Computed values

Compound, Symmetry, Case, Method, Remark, Formation energy E_f [eV]
Zr2GaN, R3m, "neutral vacant Zr site (VZr) (site 1 of 2), 28-atom host supercell, chemical potentials taken from the elemental phases", HSE06, doubtful: it includes the strain energy of another functional's geometry, 3.64
Ti4SiC2Sb, P-6m2, "neutral vacant Sb site (VSb), 32-atom host supercell, chemical potentials taken from the elemental phases", PET-OMat-S (machine-learned potential), -, 0.61
Sc3In5, Cmmm, "neutral Sc antisite on the In site (ScIn) (site 3 of 3), Sc-rich environment, 32 atoms per supercell", PET-OMat-S (machine-learned potential), -, -0.34
ScZr4N, P-1, "neutral vacant N site (VN), 36-atom host supercell, chemical potentials taken from the elemental phases", r²SCAN, -, 4.02